Simulation summary

2H-MoS$_2$ in P6$_3$/mmc, defect pair of selenium replacing sulfur and oxygen replacing sulfur, 2H polytype, at the measured lattice, charge 0, atom: Se with 3 Mo at 2.51 to 2.54 Å, 5 S at 3.12 to 3.23 Å and 1 O at 3.19 Å, part of the defect by PBEsol ΔSCF on r²SCAN geometries (remark: such values missed their lab check, which had only other elements) -> Se 3d core-level shift with respect to Se_S in the 0 charge state -0.04 eV
amorphous mixed oxide of indium, gallium and zinc in the atomic proportions 1:4:1, Ga atom (bonded to 4 O; 2.61 Å from the defect) at an O vacancy (charge +2; the missing O was bonded to 2 Ga and 1 Zn; nearest metals Zn at 2.0 Å, Ga at 2.3 Å, Ga at 2.6 Å, In at 3.0 Å and Ga at 3.7 Å) by HSE06 on r²SCAN geometries (remark: such values missed their lab check; a learned potential made the glass; includes a lasting rearrangement of the glass) -> nuclear quadrupole coupling constant C_Q of ⁷¹Ga 24.4 MHz
Ta in Im$\bar{3}$m, random distribution of I on the Ta sublattice, 6.0 per 100 lattice sites, atoms at rest, averaged over directions by LDA + Kubo-Greenwood on PBEsol geometries -> ρ$_{res}$ 41.7 μΩ·cm, residual electrical resistivity normalized by defect concentration 7.0 μΩ cm per % of sites
gaseous Ni(OH), name: hydroxonickel by binary-encounter-Bethe (BEB) theory on G0W0 levels//ωB97X-D3(BJ) (remark: not checked against measurements) -> total electron-impact ionization cross section at 10 eV 0.149 Å², total electron-impact ionization cross section at 12 eV 0.609 Å², total electron-impact ionization cross section at 15 eV 1.41 Å², total electron-impact ionization cross section at 20 eV 2.65 Å², total electron-impact ionization cross section at 30 eV 4.29 Å², total electron-impact ionization cross section at 50 eV 5.91 Å²
a-SiO$_2$ with F at an areal density of 4.1 × 10¹⁴ cm⁻², etch step (*O)2SiF2 + HF(g) + NH3(g) → (*O)SiF3 + *OH + NH3(g) (HF breaking the Si-O back bond, with NH3 as the proton's relay; once the site has reacted with 1 HF), at the Si that starts bonded to F at 1.56, F at 1.57, O at 1.60 and O at 1.60 Å, whose 1.60 Å bond breaks, 1.45 nm² cell by r²SCAN+rVV10 (remark: one patch of a glass that a learned potential made; one site of one small amorphous model; the surface is metastable, as it has a lower form) -> change in outward dipole moment per cell after the reaction step and removal of any gaseous product, relative to the surface before the step 0.14 e Å
CH adsorbed on Al/Co-terminated CoAl(110) precovered with 7.7 Al(CH3) per nm², 0.91 nm² cell by r²SCAN+rVV10//rev-vdW-DF2 (remark: the same calculation in rev-vdW-DF2 missed its lab check on clean surfaces; the energy of spin polarization is rev-vdW-DF2's; the slab's lower magnetic state isn't used) -> formation energy relative to CH$_4$(g) and H$_2$(g) 1.75 eV, adsorption energy relative to that on the clean surface (positive = destabilized) 0.86 eV
GaN (0001) slab carrying 0.75 F per top Ga, reaction Ga(NMe2)* + F* + Ga(NMe2)3(g) → Ga(NMe2)2* + GaF(NMe2)2(g) at a top Ga atom (originally bonded to 3 N and 3 F), 1.40 nm² cell by HSE06-D3(BJ)//r²SCAN+rVV10 (remark: not checked against measurements; a state may be metastable; the polar slab has an unscreened field) -> ΔE$_{rxn}$ for the ligand-uptake step -0.35 eV
RuO4 adsorbed on hydroxylated rutile SnO2(110), with 4.7 terminal OH and 4.7 bridging OH per nm², coverage 0.78 per nm², intact by r²SCAN+rVV10 (remark: not checked against measurements; depends on the slab's thickness) -> E$_{slab}$+ads − E$_{slab}$ − E$_{ads}$,free -0.49 eV
amorphous In-Ga oxide (In:Ga = 1:1), O atom (bonded to 2 In and 1 Ga at 1.83 to 2.11 Å), defect-free, quenched sample 7 by HSE06 on r²SCAN geometries (remark: such values missed their lab check; a learned potential made the glass) -> C_Q (e²qQ/h) of ¹⁷O 3.99 MHz
a Si dangling bond (backed by three O) near the interface of SiO2 on Si(001) under 1.5% biaxial compression, 3.6 Å into the amorphous SiO2 from interface 2, total charge 0, reaction: Si• + H2 → Si-H + H by HSE06 (remark: one path at one site in one model; an end point may not be fully relaxed; this method missed its lab check) -> E$_{IS}$ − E(DB⁰) − E(H$_2$, gas) 0.02 eV, transition-state energy, E$_{TS}$, with the bare neutral dangling bond and H$_2$ in the gas phase as the energy zero 0.48 eV, final-state energy, E$_{FS}$, with the bare neutral dangling bond and H$_2$ in the gas phase as the energy zero 0.32 eV, ΔE(∞), reactants and products each at infinite separation 0.29 eV
diamond cubic Si in Fd$\bar{3}$m, defect pair of interstitial iron and a germanium substitutional, net spin 3 μB at charge +1 and 2 μB at charge 0 by HSE06 (remark: the pair isn't bound at some charges) -> (+/0) donor level above the valence band 0.78 eV, (+/0) donor level below the conduction band 0.36 eV
(2×1) Ge(100) with H on every dimer atom, one each, plus 3.1 adsorbed HCl per nm², 1.28 nm² cell by r²SCAN+rVV10 (remark: a rebuilt layer, which a real surface needn't reach) -> mean net atomic charge (Bader) of added H with 1 Ge neighbors -0.30 e, ⟨d(H–Ge)⟩ for added H bonded to 1 Ge 1.532 Å
Y,W co-doped antipolar orthorhombic Pbca Hf$_{0.5}$Zr$_{0.5}$O$_2$ with 12.5% Y and 6.25% W on the cation sites, stress-free, one quasi-random Hf13Zr13Y4W2O64 cell by r²SCAN+rVV10 -> cell volume per cation 33.77 Å³
Ta$_4$N$_5$ (tantalum nitride) in I4/m, Ca in solid solution, rich limits set by the pure elements or spontaneous vacancies, ignoring other compounds by RPBE on r²SCAN geometries (remark: not checked against measurements) -> Q$_{int}$ (equilibrium, Ta-rich, from the most stable site) 4.89 eV, Q$_{int}$ (equilibrium, N-rich, from the most stable site) 6.66 eV
amorphous Ga-Zn oxide (Ga:Zn = 5:1), Ga atom (bonded to 5 O; 3.44 Å from the defect) at interstitial H (charge +1; as a hydroxyl; nearest metals Ga at 2.5 Å, Ga at 2.6 Å, Ga at 3.1 Å, Ga at 3.4 Å and Ga at 3.5 Å) by LAK on r²SCAN geometries (remark: such values missed their lab check; a learned potential made the glass) -> nuclear quadrupole coupling constant C_Q of ⁷¹Ga 6.9 MHz
m-HfO$_2$, defect pair of lutetium replacing hafnium and indium replacing hafnium, charge -1, spin 1/2, about C1 symmetry, nucleus: O with 2 Hf at 2.01 to 2.13 Å and 1 In at 2.11 Å, 2.85 Å from the atom with the most spin by HSE06 (remark: this charge is never the stable one) -> isotropic part of the ¹⁷O hyperfine tensor -6.32 MHz, axial component of the ¹⁷O hyperfine tensor, (A∥ − A$_{iso}$)/2 -5.52 MHz, eQV_zz/h at the ¹⁷O nucleus -2.36 MHz, η$_{EFG}$ 0.74, atomic spin population (Voronoi partitioning) 0.030 electrons, atomic s spin population ρ$_s$ (PAW sphere) 0.001 electrons
amorphous mixed oxide of indium, gallium and zinc in the atomic proportions 2:3:1, In atom (neighbours O at 2.09, 2.09, 2.10, 2.12 and 2.27 Å; nearest metal Zn at 3.25 Å; 4.39 Å from the defect) at an O vacancy holding one H (charge 0; as H on metal; the missing O was bonded to 1 In, 2 Ga and 1 Zn; nearest metals Ga at 1.9 Å, Zn at 2.1 Å, Ga at 2.5 Å, In at 2.7 Å and Ga at 3.3 Å) by r²SCAN (remark: not checked against measurements; a learned potential made the glass; it may ionize in a larger cell; this method's Ga and In couplings were 30 to 70% too small in two measured radicals; the isotropic part lacks core polarization; this form is never the stable one in HSE06) -> isotropic part of the ¹¹⁵In hyperfine tensor 363 MHz, principal value of A(¹¹⁵In) with the smallest magnitude 359 MHz, principal hyperfine parameter A$_{ii}$ of ¹¹⁵In (second largest in magnitude) 359 MHz, ¹¹⁵In HFCC (largest-magnitude principal component) 370 MHz
α-Al2O3 in R-3c, C on Al's site next to Y on Al's site, charge +2, spin 1/2, about C1 symmetry, nucleus: Al with 6 O at 1.81 to 2.01 Å, 2.01 Å from the atom with the most spin by PBEsol on HSE06 geometries -> ²⁷Al C$_Q$ -7.05 MHz, atomic spin population (Voronoi partitioning) -0.004 electrons
the reaction Ir(CH2CHCH2)3* + O* → Ir(CH2CHCH2)2(CH2CHCH)* + OH* on Ir(211) precovered with 7.7 O per nm², 1.82 nm² cell by rev-vdW-DF2 (remark: this method missed its lab check on clean surfaces' barriers; a lower path, on which other bonds change too, may exist; it binds differently on the clean surface; the clean surface's cell may differ in width) -> transition-state destabilisation relative to the clean surface, both energies referenced to the gas (positive = less stable) 3.85 eV
bare 4H-SiC(11-20), surface C atom (bonded to 3 Si, and to Si of the adsorbate; level with the adsorbate-free surface's top heavy atom) beside reacted SiH2Cl2 (split into ClH2Si (on C and Si) and Cl (on Si)), coverage 0.93 per nm² by r²SCAN+rVV10 (remark: other products may be lower) -> C-Si bond length (min) 1.85 Å, longest C–Si bond 1.95 Å, surface–adsorbate C–Si bond length 1.83 Å
F dopant at the O site of amorphous Ga-Zn-O with cation ratio Ga:Zn = 2:1, at an O site originally bonded to Ga at 1.84 Å, Ga at 1.88 Å, Zn at 1.96 Å by r²SCAN (remark: a learned potential made the glass; not checked against measurements; one site in one model; one of its charges may have a lower form; includes a lasting rearrangement of the glass) -> (+/−) transition level below the conduction band -0.67 eV
Cs adatom on freestanding h-BN monolayer with one missing hexagonal ring (six atoms), where it lands, in a periodic sheet of 66 atoms by r²SCAN+rVV10 -> HOMO energy relative to the vacuum level on the atom's side -3.54 eV, lowest unoccupied molecular orbital (LUMO) energy with respect to the vacuum on the atom's side of the sheet -2.29 eV
Rh(100) + 0.9 S/nm² (adsorbed on the bare surface), 1.15 nm² cell by r²SCAN+rVV10 (remark: its electronic state is in doubt) -> number of cleaved back bonds in the supercell 0
2H-MoSe$_2$ in P6$_3$/mmc, interstitial platinum by HSE06 (remark: this charge state isn't settled) -> distance between Pt and its nearest neighbor Se in the +1 charge state 2.32 Å